Calculated properties

Calculations on the reaction butanal → C4H8O* (in which the surface's O-Si bond parts) on amorphous SiO2 film surface with an areal OH density of 4.1/nm² (lateral cell area: 1.45 nm²) with r²SCAN+rVV10 (remark: one patch of a glass that a learned potential made; the slab has a lower form) yield a length of the new C-O bond in the product of 1.40 Å and a length of the new O-Si bond in the product of 1.64 Å.